formula & symmetry & case & theory & remark & substitution energy [eV] \\
\hline
α-rubidium azide & - & rubidium-site potassium, 1 out of 8 & HSE06 & - & 0.01 \\
PdAl2 & Fm-3m & Hg substituting for Al, 1 in 32 & r2SCAN & doubtful & 1.33 \\